First-principles data

Calculations on thermal Rh ALD (precursor: Rh(C2H4)2(acac), reactant: B2H6, substrate: Rh(211)) (doses: 10 Pa for 2 s then 100 Pa for 10 s, with 5 s purges, acac: acetylacetonate) with a mean-field microkinetic model on optB88-vdW//rev-vdW-DF2 (worse than guessing on published processes) (remark: this model missed its lab check; every site acts as a step edge in the model; the model has no sink for the precursor's carbon, so any that stays limits growth; saturation is unsure, as dense layers rebuild the surface; no growth of Rh, with solid B13C2 favoured; that may be false, as this functional puts deposition too far uphill) yield a net GPC (Rh, 100 °C) of 0.00 atoms/nm².